Calculated properties

r2SCAN run on Hf₃O (space group #182), F dopant on an O site, 1 of 6 replaced finished: energy of substitution = 2.13 eV
AM05 run on Ag₂PO₄ (space group #70), S dopant on a P site, 1 of 6 replaced (remark: doubtful: it includes the strain energy of another functional's geometry) finished: energy of substitution = 2.47 eV
rev-vdW-DF2 run on MnZnGa₂ (space group #123), Re dopant on a Mn site, 1 of 8 replaced (remark: doubtful: it includes the strain energy of another functional's geometry) finished: energy of substitution = 1.07 eV
vdW-DF-C09 run on K₂AuSb (space group #63), Cd dopant on an Au site, 1 of 8 replaced (remark: doubtful: it includes the strain energy of another functional's geometry) finished: energy of substitution = 0.75 eV
MACE-MPA-0 (machine-learned potential) run on Pb3O4 (space group P42/mbc), Se substituting for O (site 2 of 2), 1 in 16 finished: energy of substitution = 2.30 eV
vdW-DF run on cadmium(II) oxide (CdO) (space group #156), Zn dopant on a Cd site (site 2 of 6), 1 of 24 replaced (remark: doubtful: it includes the strain energy of another functional's geometry) finished: energy of substitution = -0.73 eV
HSE06 run on V₁₅Rh (space group #221), W dopant on a vanadium site (site 4 of 4), 1 of 30 replaced (remark: doubtful: the cells may differ in a second way, such as a distortion that only some of them made, so their differences needn't come from the stated change) finished: energy of substitution = -0.22 eV
MACE-MPA-0 (machine-learned potential) run on ZrV₄Mo (space group #216), Nb dopant on a vanadium site, 1 of 16 replaced finished: energy of substitution = 0.63 eV
r2SCAN+D3(BJ) run on Ga₃Al₅As₇Sb (space group #8), Sn dopant on a Ga site (site 2 of 3), 1 of 6 replaced (remark: doubtful) finished: energy of substitution = 1.66 eV
r2SCAN+SOC run on TiRhCuSn (space group #216), Zr dopant on a Ti site, 1 of 8 replaced finished: energy of substitution = -0.29 eV
MS-B86bl run on SrAuSi (space group #187), Li dopant on an Au site, 1 of 8 replaced (remark: doubtful: it includes the strain energy of another functional's geometry) finished: energy of substitution = 1.45 eV
HSE06 run on Cr3Ir (space group Pm-3n), Cd substituting for Ir, 1 in 8 finished: energy of substitution = 2.56 eV
HSE06 run on RbCu₄Se₃ (space group #123), Au dopant on a Cu site, 1 of 16 replaced finished: energy of substitution = 0.73 eV
r2SCAN+D3(BJ) run on In₄AlP₃Sb₂ (space group #119), Te dopant on a Sb site, 1 of 6 replaced finished: energy of substitution = 0.50 eV
r2SCAN run on α-silver aluminum oxide, Li dopant on an Al site, 1 of 16 replaced finished: energy of substitution = 6.03 eV
HSE06 run on MgGa₃ (space group #221), Si dopant on a Ga site, 1 of 24 replaced finished: energy of substitution = 0.70 eV
SevenNet-l3i5 (machine-learned potential) run on ε-titanium monoxide, In dopant on a Ti site (6-fold site), 1 of 18 replaced finished: energy of substitution = 4.41 eV
PET-OMat-S (machine-learned potential) run on ZrReSe₄, Bi dopant on a Re site in a sheet, 1 of 6 replaced finished: energy of substitution = 0.50 eV
BEEF-vdW run on YPdZnGe2 (space group I-4m2), Al substituting for Ge, 1 in 10 finished: energy of substitution = -0.28 eV
PBEsol run on HfZrN (space group P3m1), C substituting for N, 1 in 9 finished: energy of substitution = 1.97 eV
LDA run on K₂NbSnO₆ (space group #225), Pb dopant on a Sn site, 1 of 4 replaced (remark: doubtful: it includes the strain energy of another functional's geometry) finished: energy of substitution = 3.02 eV
WC run on SrCl₄ (space group #2), I dopant on a Cl site (site 3 of 4), 1 of 24 replaced finished: energy of substitution = -0.27 eV
PBEsol run on Hf₂Fe₂Zn (space group #127), Cu dopant on a Fe site, 1 of 12 replaced finished: energy of substitution = 0.02 eV
PBEsol run on Y₈ZnAl₂ (space group #2), Sr dopant on an Y site (next to 2 Al, 10 Y and 1 Zn), 1 of 24 replaced finished: energy of substitution = 0.64 eV